Computed values

Compound & Space group & Case & Method & Remark & Result \\
\hline
La3Cu4P4 & Immm & neutral P vacancy (5-fold site), 33-atom cell & DFT (LDA) & - & DOS near EF (about ±0.4 eV) 0.409 states/eV per atom \\
ordered Sr0.5Ca0.5CrO4 & I-4m2 & (100)-oriented surface, 7.4 Å film & r²SCAN+rVV10 & - & surface energy γ 0.44 J/m² \\
mercuric bromide & P-3m1 & sheet, 4 layers & HSE06+D3 & - & ionization potential 7.72 eV \\
CaBi2O6 & P-31m & - & TPSS & doubtful: it includes the strain energy of another functional's geometry & formation energy -1.39 eV/atom \\
Zr3Ag3S8 & R-3m & point defect Sn(Zr), 1 in 6 & DFT-PBEsol & - & DOS near EF (about ±0.4 eV) 0.252 states/eV per atom \\
Ti2Mo3Si3 & Ibam & (010) surface, 9.7 Å film & vdW-DF3-opt1 & - & computed band-gap energy 0.00 eV \\
CaAg2TeSe4 & Imma & (110) surface, 5.7 Å film & DFT (LDA) & - & ionization potential 5.26 eV \\
Sc2Co4MgZn & Amm2 & - & MACE-MPA-0 (machine-learned potential) & - & shear sound speed (polycrystalline) 2.864 km/s; Debye temperature from elastic constants 396.2 K \\
PdAu & Pmma & point defect Pd(Au)×, 32-atom cell & HSE12s & - & DOS near EF (about ±0.4 eV) 0.537 states/eV per atom \\
TiNiSi4 & C2/m & point defect Ni(Si)× (next to 1 Ni, 3 Si and 3 Ti), 36-atom cell & DFT (LDA) & - & DOS near EF (about ±0.4 eV) 0.393 states/eV per atom \\
Pt9Zn2In & P4/mmm & point defect V(Zn)×, 24-atom cell & DFT-HSE06 & - & DOS near EF (about ±0.4 eV) 0.619 states/eV per atom \\
MgCo & Fd-3m & - & DFT-r2SCAN & doubtful & formation energy 0.03 eV/atom \\